At the PET-MAD-S 1.6 (machine-learned potential) level, orthorhombic Sn3Ge2Si (space group Imm2) shows a Debye temperature from elastic constants of 260.1 K.
According to PBEsol+DMFT, rhombohedral InAgTi3Zr3 (space group R3) has a theoretical E_gap of 0.00 eV.
According to DFT-HSE06, monoclinic ordered InSb0.25P0.75 (space group Cm) (remark: doubtful: it includes the strain energy of another functional's geometry) has an excess enthalpy over a mechanical mixture of P63mc InSb and P63mc InP of 48.17 meV/atom.
According to HSE12s, tetragonal InMn2Ge (space group I4mm) (remark: doubtful: it relaxed to a cell whose proportions differ from the given one's by over 8%) has a net spin moment of 2.16 Bohr magnetons per atom.